DFT results

At the PBEsol ΔSCF on r²SCAN+rVV10 geometries level, an O atom (bonded to H and C; donating an H bond to F) of intact adsorbed acetic acid on fluorinated anatase TiO2(101), with 5.2 terminal F and 5.2 bridging F per nm² (adsorbed at an areal density of 0.86/nm²) (remark: not checked against measurements) shows a binding-energy shift ΔEb of the O 1s photoemission peak, taking O attached to both H and C in gas-phase AcOH as zero of 0.32 eV. At the GGA-PBEsol level, Si diffusion along the Σ5 (001) twist grain boundary in bcc Mo (remark: the same calculation in r2SCAN missed its lab check) shows a [310] diffusion activation energy, migration plus any defect formation of 2.66 eV, a [-130] diffusion activation energy, migration plus any defect formation of 2.66 eV, an activation energy in the easiest direction minus the bulk value of -1.42 eV and an activation energy of the triple product sδD_gb minus that of bulk diffusion (easiest direction) of -2.22 eV. According to r²SCAN, an In atom (bonded to 5 O; 3.21 Å from the defect) at interstitial H (charge -1; as a hydroxyl; nearest metals Zn at 2.3 Å, Zn at 2.4 Å, In at 2.8 Å, Zn at 3.0 Å and In at 3.0 Å) in amorphous ternary oxide containing indium and zinc in a mole ratio of 1 to 2 (remark: not checked against measurements; a learned potential made the glass; it may ionize in a larger cell; metals trap two of the electrons, and in HSE06 such forms are almost never as stable as charge +1; without the cell's charged background, about 0.2 eV higher per unit of positive charge; with the core hole its sign may differ) has an initial-state contribution to the In 1s binding energy shift from the average over In atoms in the defect-free film of -0.24 eV and an In 1s binding energy shift in the initial-state approximation, relative to the same atom without the defect of -0.17 eV. At the GGA-PBEsol level, Sr-doped, O-deficient Pca2_1 Hf0.5Zr0.5O2 with Sr on 3.12% of cation sites and O vacancies on 1.56% (charge-compensating) plus 3.12% (uncompensated) of the O sites (no applied stress, random alloy modelled by one Zr16Hf15SrO61 SQS, single-domain, axis convention: 1 the longest axis, 3 parallel to P on the fluorite-referenced branch) (remark: not checked against measurements) shows a d33 of -2.5 pm/V, a d31 of -0.9 pm/V, a d32 of -2.3 pm/V, a d15 of 0.7 pm/V, a d24 of 10.0 pm/V and a d33,f (clamped film, along c) of -3.63 pm/V. At the DD-PBE0 on HSE06 geometries level, the (C_O–Ca_Al) defect complex in alpha-Al2O3 (charge 0, spin 1/2, about C1 symmetry, nucleus: Al with 6 O at 1.84 to 2.02 Å, 2.56 Å from the atom with the most spin) (remark: this charge is never the stable one; the isotropic part lacks core polarization) shows an isotropic ²⁷Al HFCC of 17.4 MHz and an axial part b of the aluminum-27 hyperfine interaction (A∥ = A_iso + 2b) of 1.33 MHz. At the r²SCAN on HSE06 geometries level, the (Ga_Si–P_Si) defect complex in alpha-quartz SiO2 (space group P3_221) (charge +1, spin 1/2, about C1 symmetry, nucleus: Ga with 4 O at 1.75 to 1.92 Å, part of the defect, 1.92 Å from the atom with the most spin) (remark: HSE06, which gave the structure, may spread the hole too far) shows an integrated spin magnetization in the atom's Voronoi volume of -0.009 electrons. According to r²SCAN+rVV10//rev-vdW-DF2, Ni(CO)2(ads) → Ni(CO)(ads) + CO(ads) on NiSi2(111) (Si termination, Ni precoverage 15.6 nm⁻²) (surface cell area 1.15 nm²) (remark: the same calculation in rev-vdW-DF2 missed its lab check on clean surfaces' barriers) has an Ea from the adsorbed reactant of 0.67 eV, a reverse Ea relative to isolated adsorbed products of 0.52 eV and a difference in gas-referenced transition-state energy between the covered and clean surfaces (covered − clean) of -0.74 eV. At the HSE level, the GeO2/Ge(001) interface with Sb substituting the Ge of a dangling bond backed by two Ge and one O (0.8 Å from interface 1 on the Ge side) (remark: one site in one model; one charge is only metastable; this method missed its lab check) shows a defect level (+1/0) above EV of germanium of -1.27 eV. At the rev-vdW-DF2 level, the band of the Ge-Si stretch of SiH3 bonded to Ge (one mode per cell) at the reacting site after the step SiH4(g) → SiH3* + H* (at two bonded surface atoms (bare Ge and bare Ge)) on otherwise hydrogen-terminated Si(110) surface (cell area 1.3 nm²) (remark: the product may have lower forms) shows a mean length of the bonds involved in the stretch of 2.402 Å. At the r²SCAN+rVV10 level, terbium-doped HfO2 in the polar Pca2_1 phase, Tb on 6.25% of cation sites with compensating V_O on 1.56% of O sites (zero stress, single Hf30Tb2O63 SQS, homogeneous polarization switching via Pbcm, O ions crossing the cation planes) shows an average anion displacement during polarization switching, measured against the cations of 0.700 Å and an effective anion charge averaged over the switching path of -2.04 e. At the r²SCAN+rVV10 level, the band of the antisymmetric deformation of CH3 bonded to Si (2 modes per cell) at the reacting site after the step SiH3CH3(g) → SiH2CH3* + H* (at the two atoms of one dimer (bare Ge and bare Ge)) on clean Ge(001)-2×1 (2.6 nm² cell) (remark: the product may have lower forms) shows an intensity-weighted mean harmonic frequency of 1438 cm^-1 and a ν̃_harm with H replaced by ²H of 1038 cm^-1. At the LDA on r²SCAN+rVV10 geometries level, (0001)-oriented wurtzite Al0.67Sc0.33N sandwiched between bottom Mo(110) and top Al(111) in short circuit (8 cation planes thick, ordered alloy with zigzag chains of the rarer cation, bcc Mo and fcc Al strained to fit the film, abrupt single-domain model) (remark: not checked against measurements; an electrode reconstructed) shows a ΦBn(P↑) − ΦBn(P↓), averaged over both interfaces of -0.18 eV and an energy difference between the two polarisation directions (upward minus downward) of 0.10 J/m². At the HSE level, Co on La's site in hexagonal La2O3 (space group P-3m1) (charge -2, spin 1, about C1 symmetry, nucleus: La with 7 O at 2.38 to 2.76 Å, 4.78 Å from the atom with the most spin) (remark: hardly checked against measurements for such a metal; the isotropic part lacks core polarization) shows a ¹³⁹La isotropic hyperfine coupling constant of 4.58 MHz and a ¹³⁹La dipolar hyperfine term A_dip (A∥ = A_iso + 2A_dip) of 0.69 MHz. According to r²SCAN+rVV10//rev-vdW-DF2, COOH adsorbed on Ru(0001) precovered with 1.3 chd per nm² (1.59 nm² cell, chd: 1,3-cyclohexadiene) (remark: the same calculation in rev-vdW-DF2 missed its lab check on clean surfaces; the search may have missed a lower arrangement of the layer) has a formation energy w.r.t. H2O(g) + CH4(g) + H2(g) of 1.09 eV. At the RPBE on r²SCAN geometries level, a Bi atom occupying an Al lattice site in cubic Mo3Al (space group Pm-3n, cubic) (rich limits set by the pure elements or spontaneous vacancies, ignoring other compounds) (remark: not checked against measurements) shows a dissolution energy of Bi from bulk Bi (Mo-rich) of 2.03 eV and a dissolution energy of Bi from bulk Bi (Al-rich) of 2.95 eV. According to DD-r²SCAN, the (H_i–O_i) defect complex in zinc-blende Si0.5Ge0.5 (ordered-alloy cell, N↑ − N↓ equivalent to 1 μB with defect charge 0 and 0 μB with defect charge -1) (remark: one charge is never the lowest (negative U)) has an offset ΔQ of the potential energy curve minima for charge states 0 and -1 of 3.62 amu^½ Å and a max. atomic displacement, 0/-1 of 0.34 Å.